| compound | space group | theory | density of electronic states g(E) within roughly 0.2 eV on either side of the Fermi level [states/eV per atom] |
|---|---|---|---|
| Zr2CN | C2/m | DFT-PBE | 0.264 |